SrCu₂Te₂ (I4/mmm, No. 139), +2.4% uniaxial strain along [100]
functional: HSE12s+SOC
wavenumber of the lowest-lying optical phonon at the Brillouin zone centre (negative if imaginary): 45.69 cm-1

CsNa₂Bi (Pmmn, No. 59)
functional: GGA-PBEsol
wavenumber of the lowest-lying optical phonon at the Brillouin zone centre (negative if imaginary): 37.76 cm-1

LaH2Br (R-3m), at 6 GPa
functional: r²SCAN+D3(BJ)
remark: without LO-TO splitting
highest optical phonon frequency at Γ: 1202 cm-1

Ga2Al2S2Te3Se (P1)
functional: GGA-PBEsol
⟨ε∞⟩: 7.702
mean long-wavelength refractive index: 2.775

BaAu2SiSe2Te2 (C2)
functional: rev-vdW-DF2
theoretical smallest direct gap: 0.946 eV

CsKLi₂ZrTe₄ (P2, No. 3)
functional: DD-RSH-CAM
theoretical smallest direct gap: 3.117 eV

CaO₂ (C2/c, No. 15)
functional: r²SCAN
highest zone-center phonon frequency of the computed cell: 892.4 cm-1

CaHfSiO₅ (C2/c, No. 15)
functional: DFT-LDA
formation energy from the elements: -3.62 eV atom⁻¹

ordered In₀.₂₅Al₀.₇₅P₀.₅Sb₀.₂₅As₀.₂₅ (Cm, No. 8)
functional: DFT-LDA
theoretical band-gap energy: 0.59 eV

ordered In₀.₅Ga₁.₅S₂Te (Cm, No. 8)
functional: r²SCAN
D_calc: 4.258 g/cm3
average distance from each atom to its closest neighbor: 2.375 Å
a-axis length: 12.51 Å
length of lattice vector b: 7.163 Å
length of lattice vector c: 7.397 Å
interaxial angle β in the conventional cell: 123.7 degrees

Ru3As2P10 (P1)
functional: SevenNet-l3i5 (machine-learned potential)
polycrystalline transverse sound velocity: 2.994 km s⁻¹
elastic Debye temperature θD: 394.2 K

PtPd₆Cu (Fm3̄m, No. 225)
functional: optB86b-vdW
formation energy from the elements: -0.05 eV atom⁻¹

K₃F₂Br (Immm, No. 71), +3% uniaxial strain along [100]
functional: GGA-PBEsol
ΔE vs. the undeformed cell: 1.430 meV atom⁻¹
tension-positive uniaxial stress: 0.606 GPa

In2GaAs2Bi (Cm)
functional: PET-OMAD-S (machine-learned potential)
bulk elastic modulus: 48 GPa

Sr2PbO4-type Cd₂SnO₄, +2.4% shear strain between [001] and [010]
functional: HSE
theoretical smallest direct gap: 2.121 eV
ΔE vs. the undeformed cell: 1.284 meV atom⁻¹
shearing stress: 1.349 GPa

ordered Mg₀.₅Zn₀.₅Au (P4/mmm, No. 123)
functional: GGA-PBEsol
remark: doubtful
Fermi-surface average of vF: 13.19 10⁵ m/s

Ni₂Te (Cmcm, No. 63), +1.5% biaxial strain in the (010) plane, other dimensions held
functional: r²SCAN+rVV10
remark: without LO-TO splitting
highest optical phonon frequency at Γ: 273 cm-1

Ba₄Ca₂HfO₈ (I4/mmm, No. 139)
functional: DFT-LDA
formation energy from the elements: -3.24 eV atom⁻¹

Cu₂InBS₄ (I4̄, No. 82)
functional: HSE
theoretical smallest direct gap: 2.499 eV

CoPt₃O₆ (Cmmm, No. 65), at 4 GPa
functional: r²SCAN
remark: not the ground state
total magnetic moment per atom: 0.30 μB/atom

AuInTe2 (R3m)
functional: HSE
remark: doubtful: it includes the strain energy of another functional's geometry
formation energy from the elements: -0.29 eV atom⁻¹

LaPdGaN (P4/nmm)
functional: HSE
remark: without LO-TO splitting
highest optical phonon frequency at Γ: 579 cm-1

Ca₂Ag₃Ga (Cm, No. 8)
functional: GGA-PBEsol
formation energy from the elements: -0.35 eV atom⁻¹

NbZrTa₂Ge₂ (I4mm, No. 107)
functional: PET-MAD-S 1.6 (machine-learned potential)
second-order elastic constant C44: 62.72 GPa
polycrystalline Poisson's ratio ν (Hill average): 0.372

ordered Zn₀.₅Hg₀.₅Se (Cm, No. 8), +1% uniaxial strain along [001]
functional: Stillinger-Weber (force field)
wavenumber of the lowest-lying optical phonon at the Brillouin zone centre (negative if imaginary): 51.33 cm-1

NaN₃ (I4/mcm, No. 140)
functional: r²SCAN
formation energy from the elements: -0.11 eV atom⁻¹
experiment: NaN3 (R-3m): formation enthalpy 5.1 kcal/mol

SrNiTeO6 (P312)
functional: SevenNet-0+D3(BJ) (machine-learned potential)
Hill-averaged shear modulus GH: 33.93 GPa
aggregate Young's modulus Y (VRH): 90.29 GPa
second-order elastic constant C11: 167.3 GPa
second-order elastic constant C12: 90.91 GPa
second-order elastic constant C13: 57.67 GPa
second-order elastic constant C33: 98.80 GPa

Zr₂CoAs₄ (P4̄m2, No. 115)
functional: OFR2
volume: 17.7 A^3/atom

CsRbH2I4 (I422)
functional: DFT-LDA
remark: doubtful: it includes the strain energy of another functional's geometry
formation energy from the elements: -1.07 eV atom⁻¹

SrCu2Sn (R-3m)
functional: DFT-LDA
mean density of states in a window of roughly ±0.2 eV centred on EF: 0.303 states/eV per atom
Fermi-surface average of vF: 7.319 10⁵ m/s

PtS₆F₂ (C2/m, No. 12), on the lattice of NiS6F2
functional: HSE
theoretical band-gap energy: 2.44 eV

Al₂SiS (I4̄2d, No. 122), +1% uniaxial strain along [100]
functional: HSE
theoretical band-gap energy: 1.78 eV